Formula  System  Functional  Remark  Fermi level, counted upwards from the conduction band minimum, at which the ion takes two electrons and parts into a neutral O vacancy and a distant ion (charge +1) [eV]
F on O's site in amorphous Ga-Zn oxide (Ga:Zn = 5:1)  at an O site originally bonded to Ga at 1.80 Å, Ga at 1.83 Å, Zn at 2.03 Å  r2SCAN  a learned potential made the glass; not checked against measurements; one site in one model  0.00
fluorine substituting for oxygen in amorphous indium gallium zinc oxide (In:Ga:Zn = 1:2:1)  site: O, original first shell: 3 Zn at 1.93/1.94/2.01 Å + 1 Ga at 2.02 Å  HISS  a learned potential made the glass; not checked against measurements; one site in one model  0.46
substitutional Cl at the O site in amorphous InGaZnO4  O site, original bond lengths Zn–O 1.97 Å, Ga–O 2.01 Å, In–O 2.11 and 2.54 Å  DD-PBE0  a learned potential made the glass; not checked against measurements; one site in one model  -0.23
amorphous gallium zinc oxide (1:5 Ga:Zn) with one O replaced by F  at the oxygen site with four zinc nearest neighbours at 1.90, 1.95, 1.99 and 2.06 Å prior to defect formation  HISS  a learned potential made the glass; not checked against measurements; one site in one model  -0.15